DFT results

Pb substituting for Mg in Mg2Au9Ag [P4/mmm] (1 in 4) was studied in DFT (r2SCAN), where its N(E) within ~0.4 eV of EF equals 0.294 states/eV per atom.
Within hybrid DFT (HSE06), the (112̄0) face of RuRhCoAl₃ intermetallic [P3m1, trigonal] (8.3 Å film) is found to have a calculated band gap Eg of 0.00 eV.
A neutral selenium monovacancy (next to 4 Ni) in gold nickel selenide (AuNi₅Se₈) [F4̄3m, cubic] (28-atom cell, from the pure elements) was studied in DFT (r2SCAN), where its defect formation enthalpy ΔHf equals 1.73 eV.
magnesium zinc rhodium oxide (MgZnRhO₄) [Imma, orthorhombic] was studied in DFT-PBEsol, where its N(E) within ~0.4 eV of EF equals 0.556 states/eV per atom, its near-EF spin polarization equals -22.76 % and its maximum local spin moment equals 0.361 Bohr magnetons.
A neutral antimony antisite on the calcium site (3-fold site) in Ca₅P₂Sb [I4/mcm, tetragonal] (32-atom cell) was studied in hybrid DFT (HSE06), where its N(E) within ~0.4 eV of EF equals 0.186 states/eV per atom.
Within DFT-PBEsol, the (001) surface of MoSi2O6 [C2/c] (7.3 Å film) is found to have an ionisation energy of 6.10 eV.
A silicon-for-antimony substitution (site 3 of 3) in AsIn₆Sb₅ [P1̄, triclinic] (1 in 10) was studied in hybrid DFT (HSE06), where its ΔE_sub equals 1.16 eV.
Within vdW-DF, an iridium-for-cobalt substitution in NbCo₄Cu intermetallic [F4̄3m, cubic] (1 in 16) (remark: doubtful: it includes the strain energy of another functional's geometry) is found to have a ΔE_sub of -0.16 eV.
Within hybrid DFT (HSE06), a germanium-for-carbon substitution (site 4 of 4) in C₇Si₆Ti [Imm2, orthorhombic] (2.86% Ge) is found to have a calculated widest DOS gap near the Fermi level EF of 1.739 eV and a calculated E_LUMO − E_HOMO of 1.739 eV.
Within DFT-PBEsol, a (0001)-oriented film of V₄Mo intermetallic (about 9 Å thick ({111} on the underlying cubic axes), with Ta for the outermost V) is found to have a N(E) within ~0.2 eV of EF of 1.520 states/eV per atom.
Within DFT (LDA), AsGaIn₄P₄(100) surface [Imm2, orthorhombic] (4.1 Å film) is found to have an ionisation energy of 5.34 eV.
An arsenic-for-tellurium substitution (site 2 of 2) in Ge₇S₂Se₃Te₂ [Cm, monoclinic] (1 in 6) was studied in N12, where its calculated E_LUMO − E_HOMO equals 0.000 eV.
The (112̄0) face of Ti₂Ru₄PtAl₃ intermetallic [R3m, rhombohedral] (6.4 Å film) was studied in PET-OMat-S (machine-learned potential), where its surface energy γ equals 2.28 J/m^2.
Within PBEsol+D3(BJ), the (100) face of SrAuGa₂Sn intermetallic [Imm2, orthorhombic] (8.7 Å film) (remark: doubtful: it includes the strain energy of another functional's geometry) is found to have a surface energy γ of 1.19 J/m^2.
Within DFT-PBEsol, a neutral Y vacancy (next to 3 P and 3 S) in Y8CP3S4 [R-3m] (32-atom cell, from the pure elements) is found to have a defect formation enthalpy ΔHf of 3.85 eV.
MnB4 [Pnnm] was studied in DFT (r2SCAN), where its N(E) within ~0.2 eV of EF equals 0.106 states/eV per atom, its near-EF spin polarization equals -22.14 % and its maximum local spin moment equals 0.698 Bohr magnetons.
scandium gallium arsenide (Sc₁₀Ga₃As₃) [P6̄2m, hexagonal] was studied in DFT (LDA), where its N(E) within ~0.4 eV of EF equals 0.784 states/eV per atom.
Within hybrid DFT (HSE06), C₅Ge₃Si₄Sn₄ [P1, triclinic] (remark: doubtful) is found to have a N(E) within ~0.4 eV of EF of 0.078 states/eV per atom.
Within DFT (LDA), Na substituting for Mg in MgMoN2 [P63/mmc] (1 in 8) is found to have a calculated widest DOS gap near the Fermi level EF of 0.510 eV and a calculated E_LUMO − E_HOMO of 0.000 eV.
The (110) face of TiW₃ intermetallic [Fm3̄m, cubic] (8.9 Å film) was studied in DFT (r2SCAN), where its N(E) within ~0.2 eV of EF equals 0.877 states/eV per atom.
Measurements on undoped ZrSiO4 (body-centred tetragonal, I41/amd) find a band gap of 6.5 eV (approximate). Cr substituting for Zr in ZrSiO4 [I41/amd] (1 in 6) was studied in DD-r²SCANH (remark: doubtful), where its calculated widest DOS gap near the Fermi level EF equals 2.108 eV.
A neutral Se vacancy in BeZn3SeTe3 [Cm] (32-atom cell) was studied in SCAN+rVV10, where its calculated widest DOS gap near the Fermi level EF equals 1.470 eV and its calculated E_LUMO − E_HOMO equals 1.470 eV.
Within r²SCAN+SOC, Sc₂PdAg intermetallic [Fm3̄m, cubic] is found to have a N(E) within ~0.4 eV of EF of 0.724 states/eV per atom.
Within rev-vdW-DF2, the (101̄0) face of Sr₂Zn₆Ga₃ intermetallic [P6̄2m, hexagonal] (20.0 Å film) is found to have a N(E) within ~0.2 eV of EF of 0.418 states/eV per atom.